Q: What does rev-vdW-DF2 give for N on S's site beside a vacancy of S across the layer in free-standing monolayer 2H-WS₂ (remark: a lower bound, as the guest's own compounds aren't counted; not checked against measurements)?
A: The neutral dopant formation energy in W-rich conditions with N₂(g) as the N reference is 1.73 eV and the neutral dopant formation energy in S-rich conditions with N₂(g) as the N reference is 4.22 eV.

Task: estimate the rev-vdW-DF2 result for Sn on W's site beside a vacancy of Se in free-standing monolayer 2H-WSe2 (remark: a lower bound, as the guest's own compounds aren't counted; not checked against measurements).
Answer: uncharged-defect formation energy (W-rich, μ_Sn from bulk α-Sn) 4.84 eV and uncharged-defect formation energy (Se-rich, μ_Sn from bulk α-Sn) 4.10 eV

Task: estimate the r2SCAN+rVV10 result for Cl on S's site beside a vacancy of S in the same plane in free-standing monolayer 2H-MoS2 (remark: not checked against measurements).
Answer: neutral-defect formation energy versus Cl₂(g) and α-S 3.42 eV

Task: estimate the r2SCAN+rVV10 result for Mo_ad on free-standing ML 2H-MoSe₂ (remark: the same atoms are lower as another defect; not checked against measurements).
Answer: E_f(q = 0), μ_Mo = μ(bcc Mo) 5.02 eV, formation energy of the neutral defect under Mo-rich conditions 5.02 eV and formation energy of the neutral defect under Se-rich conditions 7.06 eV

Q: What does r2SCAN+rVV10 give for Sn on B's site beside an adatom of H in free-standing monolayer h-BN (remark: depends on the cell's size; a lower bound, as the guest's own compounds aren't counted; not checked against measurements)?
A: The formation energy when neutral (B-rich, with Sn from α-Sn and H from H2 gas) is 4.19 eV and the formation energy when neutral (N-rich, with Sn from α-Sn and H from H2 gas) is 1.50 eV.

Task: estimate the r2SCAN+rVV10 result for Se interstitial within a freestanding 1T-PtSe₂ monolayer (remark: depends on the cell's size; the same atoms are lower as another defect; not checked against measurements).
Answer: E^f[X^0] with μ_Se fixed at bulk elemental Se 2.84 eV, formation energy of the neutral defect under Pt-rich conditions 3.37 eV and formation energy of the neutral defect under Se-rich conditions 2.84 eV

Q: What does HSE06 give for Zn-for-Mo substitution in a freestanding 2H-phase MoTe₂ monolayer (remark: a lower bound, as the guest's own compounds aren't counted; not checked against measurements)?
A: The zero-charge defect formation energy, molybdenum-rich growth conditions, bulk hcp Zn as reference phase is 3.34 eV and the zero-charge defect formation energy, tellurium-rich growth conditions, bulk hcp Zn as reference phase is 2.34 eV.

Task: estimate the HSE06 result for substitutional OH on the S site in freestanding single-layer 1T-SnS₂ (remark: depends on the cell's size; not checked against measurements).
Answer: formation energy when neutral (from O2 gas, H2 gas and α-S) -1.27 eV

Task: estimate the r2SCAN+rVV10 result for O2 on S's site in free-standing monolayer 1T-ZrS2 (remark: the same atoms are lower as another defect; a lower bound, as the guest's own compounds aren't counted; not checked against measurements).
Answer: neutral dopant formation energy in Zr-rich conditions with O₂(g) as the O reference -6.39 eV and neutral dopant formation energy in S-rich conditions with O₂(g) as the O reference -3.79 eV

Task: estimate the HSE06 result for Nb_Zr point defect in suspended monolayer 1T-ZrSe₂ (remark: a lower bound, as the guest's own compounds aren't counted; not checked against measurements).
Answer: energy of formation when neutral, zirconium-rich, taking niobium from its bcc crystal 2.26 eV and energy of formation when neutral, selenium-rich, taking niobium from its bcc crystal -2.44 eV

Q: What does HSE06 give for C_Se point defect in suspended monolayer 1T-SnSe₂ (remark: depends on the cell's size; the same atoms are lower as another defect; a lower bound, as the guest's own compounds aren't counted; not checked against measurements)?
A: The E_form (neutral), Sn-rich, C from graphite is 4.00 eV and the E_form (neutral), Se-rich, C from graphite is 4.60 eV.

Task: estimate the HSE06 result for Mo_Hf point defect in suspended monolayer 1T-HfS₂ (remark: a lower bound, as the guest's own compounds aren't counted; not checked against measurements).
Answer: energy of formation when neutral, hafnium-rich, taking molybdenum from its bcc crystal 4.01 eV and energy of formation when neutral, sulfur-rich, taking molybdenum from its bcc crystal -1.31 eV

Task: estimate the r2SCAN+rVV10 result for Al-for-In substitution in a freestanding monolayer of InSe (remark: a lower bound, as the guest's own compounds aren't counted; not checked against measurements).
Answer: formation energy in charge state 0, In-rich conditions, with Al in equilibrium with fcc Al -0.40 eV and formation energy in charge state 0, Se-rich conditions, with Al in equilibrium with fcc Al -1.60 eV